Calculated properties

compound, space group, case, method, remark, result
wurtzite InP, -, +1.5% uniaxial strain along [1-100], Vashishta (force field), -, "elastic strain energy 1.449 meV atom⁻¹; uniaxial stress (+ tensile, − compressive) 1.184 GPa"
MoPt2-type Pt2W, -, -1.5% uniaxial strain along [100], EAM (force field), -, "elastic strain energy 1.912 meV atom⁻¹; uniaxial stress (+ tensile, − compressive) -2.603 GPa"
Ga2In5P5As2, R3m, +1.5% biaxial strain in the (0001) plane, r²SCAN+D3(BJ)-ATM, -, elastic strain energy 5.002 meV atom⁻¹; mean in-plane stress σ_∥ (positive = tensile) 2.121 GPa
Heusler Co2MnGa, Fm-3m, +2% biaxial strain in the (111) plane, HSE06, doubtful, elastic strain energy 8.920 meV atom⁻¹; mean in-plane stress σ_∥ (positive = tensile) 5.053 GPa
MoV2Te6, C2/m, -1.5% uniaxial strain along [010], r²SCAN+D3(BJ), -, "elastic strain energy 2.074 meV atom⁻¹; uniaxial stress (+ tensile, − compressive) -1.667 GPa"
ordered Sr0.5Ca0.5Sc2O4, F-43m, +2.25% biaxial strain in the (110) plane, PBEsol, -, elastic strain energy 9.575 meV atom⁻¹; mean in-plane stress σ_∥ (positive = tensile) 5.048 GPa
Ti5NbC6, P-3m1, "+3% uniaxial strain along [0001], other dimensions held", GFN1-xTB (tight binding), -, "elastic strain energy 11.20 meV atom⁻¹; uniaxial stress (+ tensile, − compressive) 12.43 GPa"
Cu3BaO4, Cmmm, +1% biaxial strain in the (010) plane, PET-OMat-S (machine-learned potential), -, elastic strain energy 1.281 meV atom⁻¹; mean in-plane stress σ_∥ (positive = tensile) 1.342 GPa
ordered Cd0.25Zn0.75Se0.5Te0.5, R3m, +1.5% uniaxial strain along [11-20], r²SCAN+D3(BJ), -, "elastic strain energy 1.107 meV atom⁻¹; uniaxial stress (+ tensile, − compressive) 0.883 GPa"
Cu2AgPS4, Pmn2_1, +1.6% biaxial strain in the (001) plane, PBEsol, -, elastic strain energy 4.108 meV atom⁻¹; mean in-plane stress σ_∥ (positive = tensile) 2.267 GPa
chalcopyrite BeSiN2, -, -1% biaxial strain in the (110) plane, PBEsol, -, elastic strain energy 3.114 meV atom⁻¹; mean in-plane stress σ_∥ (positive = tensile) -5.874 GPa
ScGe, Cmcm, +4.5% shear strain between [001] and [100], PET-OMAD-S (machine-learned potential), -, elastic strain energy 11.94 meV atom⁻¹; tangential stress 4.604 GPa
GaSb, -, -2% biaxial strain in the (001) plane, mBEEF, -, elastic strain energy 2.844 meV atom⁻¹; mean in-plane stress σ_∥ (positive = tensile) -0.989 GPa
ordered Sn0.5Ge0.5O2, I-4m2, -1.6% biaxial strain in the (001) plane, rigid-ion Morse (force field), -, elastic strain energy 6.768 meV atom⁻¹; mean in-plane stress σ_∥ (positive = tensile) -5.845 GPa
InSiS3, P-31m, "+1% biaxial strain in the (0001) plane, other dimensions held", PET-MAD-S 1.6+D3(BJ) (machine-learned potential), -, elastic strain energy 2.131 meV atom⁻¹; mean in-plane stress σ_∥ (positive = tensile) 1.541 GPa
In3AlN2PAs, P1, "-3% uniaxial strain along [001], other dimensions held", PBEsol, -, "elastic strain energy 8.896 meV atom⁻¹; uniaxial stress (+ tensile, − compressive) -5.107 GPa"
BiTaNa2O6, R3, -0.8% biaxial strain in the (10-10) plane, r²SCAN, -, elastic strain energy 1.314 meV atom⁻¹; mean in-plane stress σ_∥ (positive = tensile) -2.091 GPa
Ti2AlN, P63/mmc, -1% uniaxial strain along [1-100], MACE-MPA-0 (machine-learned potential), -, "elastic strain energy 1.108 meV atom⁻¹; uniaxial stress (+ tensile, − compressive) -2.690 GPa"
ordered Hg0.5Zn0.5Se0.75Te0.25, Cm, -1.2% biaxial strain in the (001) plane, r²SCAN, -, elastic strain energy 1.733 meV atom⁻¹; mean in-plane stress σ_∥ (positive = tensile) -0.849 GPa
tetragonal PdO, P42/mmc, +3% uniaxial strain along [001], LAK, -, "elastic strain energy 6.703 meV atom⁻¹; uniaxial stress (+ tensile, − compressive) 5.661 GPa"
Ca3S2Se, P-3m1, -2.4% biaxial strain in the (10-10) plane, PET-MAD-S 1.6 (machine-learned potential), -, elastic strain energy 10.32 meV atom⁻¹; mean in-plane stress σ_∥ (positive = tensile) -2.948 GPa
ordered Sr0.75Ca0.25Br2, I4/mmm, -1.5% uniaxial strain along [001], r²SCAN+rVV10, -, "elastic strain energy 1.519 meV atom⁻¹; uniaxial stress (+ tensile, − compressive) -1.019 GPa"
TiSrSi2O7, Cmcm, -0.75% uniaxial strain along [001], PBEsol, -, "elastic strain energy 0.539 meV atom⁻¹; uniaxial stress (+ tensile, − compressive) -1.855 GPa"
Sn2O3, R-3, +1.2% biaxial strain in the (0001) plane, r²SCAN+rVV10, -, elastic strain energy 2.934 meV atom⁻¹; mean in-plane stress σ_∥ (positive = tensile) 2.312 GPa
Sr4Au4As3P, Imm2, "-1.5% biaxial strain in the (001) plane, other dimensions held", r²SCAN, -, elastic strain energy 3.343 meV atom⁻¹; mean in-plane stress σ_∥ (positive = tensile) -1.422 GPa
beta-cristobalite SiO2, I-42d, "+1.6% biaxial strain in the (001) plane, other dimensions held", LDA, -, elastic strain energy 0.875 meV atom⁻¹; mean in-plane stress σ_∥ (positive = tensile) 0.818 GPa
ZrBa2Li2S5, C2/m, +1% biaxial strain in the (001) plane, WC, -, elastic strain energy 1.405 meV atom⁻¹; mean in-plane stress σ_∥ (positive = tensile) 0.985 GPa
TaN, I4_1md, +0.8% biaxial strain in the (001) plane, PBEsol, -, elastic strain energy 3.369 meV atom⁻¹; mean in-plane stress σ_∥ (positive = tensile) 6.786 GPa
ZnO2, Pa-3, +1% biaxial strain in the (001) plane, r²SCAN, -, elastic strain energy 1.534 meV atom⁻¹; mean in-plane stress σ_∥ (positive = tensile) 2.491 GPa
Sn5Ge2Si3, Imm2, -0.8% biaxial strain in the (100) plane, GFN1-xTB (tight binding), -, elastic strain energy 0.832 meV atom⁻¹; mean in-plane stress σ_∥ (positive = tensile) -0.446 GPa
Li2SrSiTe4, I-42m, +0.8% biaxial strain in the (001) plane, r²SCAN, -, elastic strain energy 0.562 meV atom⁻¹; mean in-plane stress σ_∥ (positive = tensile) 0.372 GPa
RhAlF6, R-3, +3% uniaxial strain along [1-100], vdW-DF-C09, -, "elastic strain energy 2.269 meV atom⁻¹; uniaxial stress (+ tensile, − compressive) 2.309 GPa"